Calculated properties

According to DFT (r2SCAN), a neutral V_Sr center in orthorhombic BaSrTa2O7 in Immm (site 2d at 0.5 0 0.5, Sr-rich) has a defect formation energy of 9.69 eV.
At the DFT (r2SCAN) level, the (100) facet of tetragonal Nd2CdGe2 in P4/mbm (a half-occupied layer of Cd termination above Ge) shows a work function of 3.82 eV.
According to hybrid DFT (HSE06), a Pd_i center in 3C-SiC (remark: further charges may be stable) has a zero phonon line (electron capture at charge +1) of 1.30 eV, a relaxation energy (electron capture at charge +1) of 0.52 eV, a mean phonon energy (electron capture at charge +1) of 59 meV, a classical barrier to nonradiative capture (electron capture at charge +1) of 0.30 eV, an emission peak if radiative (electron capture at charge +1) of 0.79 eV and an emission width at 300 K (electron capture at charge +1) of 0.46 eV.
At the r²SCAN+rVV10 level, rhombohedral InTe in R-3m shows a layer electron affinity of 3.75 eV, a layer thickness between outermost nuclei of 5.54 Å, a layer strain when freed of -0.2 %, a layer spacing in the crystal of 8.90 Å and a shortest contact between layers of 4.19 Å.
According to DFT (r2SCAN), an isolated Si solute atom in cubic ZrCu2Zn in Fm-3m (remark: it replaces Zn) has a heat of solution at saturation of 0.77 eV and a change of volume of -2.2 Å³ per solute atom.
According to r²SCAN+rVV10 with HSE06 band edges, Sb on Te's site in Bi2WO4(TeO3)2 in C2/c has a transition level above valence band (+1/-1) of 1.35 eV and a transition level below conduction band (+1/-1) of 2.55 eV.
At the r²SCAN with HSE06 band edges level, a S_i center in orthorhombic Cu3PS4 in Pmn21 (remark: further charges may be stable) shows a zero phonon line (hole capture at charge -1) of 1.44 eV, a relaxation energy (hole capture at charge -1) of 0.21 eV, a mean phonon energy (hole capture at charge -1) of 27 meV, a lower bound on the Huang Rhys factor (hole capture at charge -1) of 7.7, a classical barrier to nonradiative capture (hole capture at charge -1) of 1.83 eV and an emission peak if radiative (hole capture at charge -1) of 1.23 eV.
At the r²SCAN+U+rVV10 level, the (11-1) surface of NiRe2O8 in C2/m (ending in O over O and O) shows an outer atoms move out from slab middle (O) of 0.07 Å.
According to r²SCAN with HSE06 band edges, a S_Hg center in rhombohedral ordered Mg0.8Hg0.2S in R3m (in the growth that favours it most) (remark: further charges may be stable) has a formation energy with Fermi level in mid gap of 1.70 eV.
According to DFT (r2SCAN), the (0001) facet of rhombohedral Y4RhIr2 in R-3m (Y termination above Ir) has a work function of 2.52 eV.
According to DFT (r2SCAN), the (001) facet of tetragonal La3Si2 in P4/mbm (a half-occupied layer of La termination above LaSi2) has a work function of 2.37 eV.
At the r²SCAN with HSE06 band edges level, a P_Si center in orthorhombic Cu2MgSiSe2S2 in Fmm2 (in the growth that favours it most) shows a formation energy with Fermi level in mid gap of 1.84 eV.
At the hybrid DFT (HSE06) level, the (001) facet of tetragonal Ag3SbS4 in I-42m (a half-occupied layer of Ag termination above 2 S, from the bulk band edges) shows an electron affinity of 4.69 eV.
According to PBE0, the Mg_Zn–Ag_Zn complex in wurtzite ZnO has a binding energy (positive if they attract) (Ag_Zn(+1) + Mg_Zn(0) → Ag_Zn–Mg_Zn(+1)) of 0.01 eV, a binding energy (positive if they attract) (Ag_Zn(0) + Mg_Zn(0) → Ag_Zn–Mg_Zn(0)) of 0.01 eV and a binding energy (positive if they attract) (Ag_Zn(-1) + Mg_Zn(0) → Ag_Zn–Mg_Zn(-1)) of 0.03 eV.
At the DFT (r2SCAN) level, the (001) facet of orthorhombic Sc3HfCo4 in Pmmm (ScCo termination above Sc) shows a work function of 4.13 eV.
At the hybrid DFT (HSE06) level, the (001) facet of monoclinic Sr2SiTe2S2 in P21/m (Sr termination above Te and 2 S, from the bulk band edges) shows an electron affinity of 2.08 eV.